Computed values

sapphire (aluminium oxide), C substituting for O, total spin moment of 0 μB in the +6 charge state and 1 μB in the +5 charge state, with a metastable structure in the +6 charge state by HSE06 (remark: it has rearranged away from the named sites; one charge is never the lowest (negative U); the same atoms are lower as another defect; an unsure charge correction; such energies were too low in their lab check) -> vertical photoluminescence energy for electron capture at charge +6 4.58 eV, vertical absorption energy for exciting a valence band electron to the defect at charge +6 3.53 eV
H-terminated Si0.5Ge0.5(100)-(2×1) with one H per dimer atom, etch step H2O2(g) → H2O (near the surface, with no covalent bond to it) + O (on the site's neighbour Si and a further Ge), with the surface's Si-Ge parted (the first reaction of H2O2 near the Si-Si back bond of (*Ge)(*GeH)(*Si)SiH), near the site: one Si that starts bonded to Si at 2.36, Si at 2.36, Si at 2.39 and Ge at 2.41 Å, 1.22 nm² cell by transition-state theory on r2SCAN+rVV10 (remark: this method missed its lab check on barriers; another bond may react more easily; one random arrangement of the alloy) -> log₁₀[r(1 Torr, 25 °C)/s⁻¹] for reaction from the gas phase (r per free site) -3.8, log₁₀[r(1 Torr, 250 °C)/s⁻¹] for reaction from the gas phase (r per free site) -0.9, log₁₀[r(1 Torr, 600 °C)/s⁻¹] for reaction from the gas phase (r per free site) 0.8, log₁₀[k(25 °C)/s⁻¹] for reaction from the adsorbed complex 1.5, log₁₀[k(250 °C)/s⁻¹] for reaction from the adsorbed complex 6.3, log₁₀[k(600 °C)/s⁻¹] for reaction from the adsorbed complex 8.8
BaZrO3 in Pm-3m, (100) surface, cubic perovskite structure, 16.8 Å slab, relaxed in the 1×1 cell, cut between atomic planes 2.10 Å apart, with Zr and O outermost on one side and Ba and O on the other, on the side cut with Zr and O outermost, for the O atom 2.01 Å below the outermost atom by r2SCAN (remark: may depend on the slab's thickness) -> atomic displacement along the outward surface normal from the bulk-truncated position 0.01 Å, displacement parallel to the surface from the ideal bulk site 0.00 Å, Bader effective charge Q -1.35 e, minimum O-Zr distance 1.979 Å
monoclinic gallia, In substituting for Ga next to Zn substituting for Ga, net charge 0, spin state S = 1/2, lattice sites: Ga (4 × O, d_avg = 1.84 Å) and Ga (6 × O, d_avg = 2.00 Å), symmetry ~Cs by HSE06 -> sum of Ga atomic spin populations -0.02 electrons, sum of In atomic spin populations 0.00 electrons, sum of O atomic spin populations 1.00 electrons, sum of Zn atomic spin populations 0.02 electrons
O vacancy with added 2 H near the interface of SiO2 on the polar faces of 4H-SiC, depth 2.6 Å from interface 1 into amorphous SiO2, 4H-SiC Si face (0001) by TASK (remark: one site in one model; shallow levels aren't counted; includes a wider rearrangement of the stack; its rebonding leaves an atom further out short of a bond) -> favored charge state with the Fermi energy at the 4H-SiC VBM 2 e, stable charge q for a Fermi energy at the 4H-SiC conduction-band edge 0.00 e
aluminium nitride, P substituting for N, N↑ − N↓ equivalent to 1 μB at q = +3 and 0 μB at q = +2 by HISS (remark: the same atoms are lower as another defect; such values missed their lab check) -> vertical photoluminescence energy for electron capture at charge +3 4.97 eV, vertical absorption energy for exciting a valence band electron to the defect at charge +3 1.65 eV
cobalt cluster (n = 6) on a bare monoclinic-phase WO3(001) substrate, putative global minimum, unreacted with the surface by r2SCAN+rVV10 (remark: this method missed its lab check; an atom lies within the surface; the reference is hcp Co, though this method puts fcc lower) -> energy per atom relative to the bulk metal 1.32 eV
Fe on 1L 1T-HfS2 (one adsorbed atom) by r2SCAN+rVV10 (remark: this method missed its lab check on metal adatoms) -> E_ad, free-atom reference (negative for exothermic adsorption) -3.613 eV
Si–O bond cleavage in Si(OSiH3)(OH)2-OH (a cluster model of SiO2) by aqueous F⁻ in the presence of NH4⁺, extra explicit H2O: 3, etchant: 1 mol/L, preassociated, mechanism: associative by ωB97M-V/SMD//B3LYP-D4 (remark: this method missed its lab check) -> effective activation Gibbs energy at 25 °C (maximum rise above the lowest preceding minimum, reactants included) 52.6 kJ mol⁻¹, log₁₀(k_TST/s⁻¹) per bond (25 °C, [preassociated etchant] = 1 M) 3.6
the gas-phase abstraction Pt(CH3)2(cod) + O → Pt(CH2)(CH3)(cod) + OH, cod: 1,5-cyclooctadiene by PBE0-D3(BJ)//ωB97X-D3(BJ) (remark: the same calculation in ωB97M-V missed its lab check on transition metals' reaction enthalpies) -> H(products) − H(reactants) at 298 K -32.4 kJ mol⁻¹
gas-phase proton-transfer reaction Al(NH2)Cl2 + NH3 → Al(NH2)2Cl + HCl by collision-limit rate theory on ωB97M-V//ωB97X-D3(BJ) (remark: this method missed its lab check on rates; no saddle was found, and the real rate may be far lower; the pair may be trapped as a complex) -> log10 of the upper-bound bimolecular rate constant in cm³/(molecule·s) at 100 °C (high-pressure limit) -18.4, log10 of the upper-bound bimolecular rate constant in cm³/(molecule·s) at 200 °C (high-pressure limit) -16.5, log10 of the upper-bound bimolecular rate constant in cm³/(molecule·s) at 300 °C (high-pressure limit) -15.1, log10 of the upper-bound bimolecular rate constant in cm³/(molecule·s) at 400 °C (high-pressure limit) -14.2
GaN (P63mc) at a doping level of 1.2×10²¹ cm⁻³ (2.78% substitution of Ga by Ti), neutral-dopant supercell, cell held at the pristine r2SCAN lattice, mirror-only site symmetry, spin-orbit coupling omitted by TASK on r2SCAN geometries (remark: not checked against measurements; another form is close in energy, and other methods may prefer it; dopant states pin the Fermi level, so the carrier count is an estimate) -> scattering potential of the dopant for conduction electrons (product of cell volume and r.m.s. matrix element, wave vector change 0.61 Å⁻¹, 1.21 eV from the band edge) 40 eV Å³
gaseous Ni(NH2)2, name: diamidonickel by G0W0@ωB97X-D3(BJ)//ωB97X-D3(BJ) (remark: not checked against measurements) -> binding energy of occupied level 13 counted down from the HOMO, degenerate levels counted once 14.4 eV, binding energy of occupied level 14 counted down from the HOMO, degenerate levels counted once 15.2 eV, binding energy of occupied level 15 counted down from the HOMO, degenerate levels counted once 15.8 eV, binding energy of occupied level 16 counted down from the HOMO, degenerate levels counted once 15.9 eV, binding energy of occupied level 17 counted down from the HOMO, degenerate levels counted once 16.0 eV, binding energy of occupied level 18 counted down from the HOMO, degenerate levels counted once 25.5 eV
hydroxylated h-La2O3(0001) with 10.0 OH nm⁻², Cl atom (in AlClHO; bonded to Al; accepting an H bond from O) of the adsorbed product of the step O-AlCl2* + H2O → O-AlCl(OH)* + HCl (earlier: AlCl3 monomer binds at O-H and loses Cl as HCl), surface coverage 0.83 nm⁻² by r2SCAN on r2SCAN+rVV10 geometries (remark: one of several forms of this termination; the surface is metastable, as it has a lower form; the product may have lower forms; a little less sure, as it converged slowly) -> atoms-in-molecules (AIM) charge on Cl with the core vacancy present and its charge counted 0.00 e, Bader electrons gained by the adsorbate upon core-hole creation (overestimates the charge transfer) 0.13
In-Ga-O in the amorphous phase (In:Ga at. ratio 1:2), O atom (bonded to 1 In and 2 Ga at 1.86 to 2.32 Å), melt-quench model no. 7, without defects by HSE06 on r2SCAN geometries (remark: such values missed their lab check; a learned potential made the glass; the sign means little, as η is near 1) -> electric quadrupole coupling constant C_Q of the O-17 nucleus -4.33 MHz
zinc-blende ZnS(110) with one H2S per outermost Zn, two thirds intact and one third as SH + H, surface S atom (bonded to H and Zn, and to Mo of the adsorbate; accepting an H bond from S, donating an H bond to S; 0.1 Å below the adsorbate-free surface's top heavy atom) beside intact adsorbed MoO2Cl2, surface coverage 0.82 nm⁻² by PBEsol ΔSCF on r2SCAN+rVV10 geometries (remark: its lab check passed, but had no case like this; the surface is metastable, as it has a lower form) -> S 2p3/2 BE (vs. E_vac of the adsorbate-free surface, one-point calibration to experiment) 167.28 eV, sulfur 2p3/2 core-electron binding energy shift (ΔCEBE) from the same level in the substrate 0.81 eV